{"formula": "ZrSe3", "sg": "Cmcm, no. 63", "case": "ε_biax = -2% in the (010) plane", "xc": "rev-vdW-DF2", "calculated band gap [eV]": 0.00, "expt.": "unstrained ZrSe3 (ZrSe3 type, P21/m): optical gap = 1.2 eV (optical absorption)"}
{"formula": "WRh2Al3", "sg": "P4/mmm, no. 123", "xc": "HSE06", "calculated band gap [eV]": 0.00}
{"formula": "KNaZnCdSbAs", "sg": "P3m1", "xc": "evGW@r2SCAN", "calculated band gap [eV]": 0.91}
{"formula": "MnOs6Al5", "sg": "Cmmm, no. 65", "xc": "AM05", "calculated band gap [eV]": 0.00}
{"formula": "CrB-type ScSi", "sg": "Cmcm, no. 63", "case": "under an applied pressure of 4 GPa", "xc": "HSE06", "calculated band gap [eV]": 0.00, "expt.": "ScSi (Cmcm) at ambient pressure: band gap = 0 eV (metallic, no gap)"}
{"formula": "TaNb3As2N2", "sg": "Cm, no. 8", "xc": "HSEsol", "calculated band gap [eV]": 0.00}
{"formula": "NbW4Mo", "sg": "C2/m, no. 12", "xc": "HSE06", "calculated band gap [eV]": 0.00}
{"formula": "Pd3TeS3Se2", "sg": "P3m1, no. 156", "xc": "r2SCAN+D3(BJ)", "calculated band gap [eV]": 0.00}